## SnGeS4, sheet, +2% uniaxial strain in its plane, at right angles to a shortest lattice vector
WC results
ionisation energy: 6.86 eV